At the ωB97M-V/SMD//B3LYP-D4 level, the aqueous reaction Si(NHSiH$_3$)$_2$F-NHSiH$_3$ + HF + H$_3$O⁺ (Si–N cleavage, silicon nitride cluster model) (3 more waters included explicitly, 1 mol dm⁻³ etchant with its components already associated, proceeds associatively, not by the lowest path found) (remark: this method missed its lab check; ωB97M-V's Si-N barriers are far below those from measured etch rates) shows a largest free energy barrier at 25 °C measured from the reactants or any preceding minimum of 38.4 kJ mol⁻¹.

According to LC-ωPBE-D3(BJ)/SMD//B3LYP-D4, NH$_3$-induced Si–H bond breaking in the silicon model cluster SiH(SiH$_3$)$_2$–H in water (reactants plus 3 explicit H2O, etchant conc. 1 M, direct non-adduct route) (remark: this method missed its lab check; rough, as its top isn't a saddle) has a largest free energy barrier at 25 °C measured from the reactants or any preceding minimum of 162.8 kJ mol⁻¹ and a log10(k$_{Eyring}$/s⁻¹) per bond at 25 °C with 1 mol/L etchant of -15.7.